First-principles data

compound & symmetry & method & lowest Γ-point phonon frequency excluding acoustic modes (imaginary reported as negative) [cm^-1] \\
\hline
Cd$_{2}$ZnSe$_{2}$Te & #119 & r²SCAN & 33.32 \\
La2Y3ScO9 & P3m1 & SevenNet-0+D3(BJ) (machine-learned potential) & 44.29 \\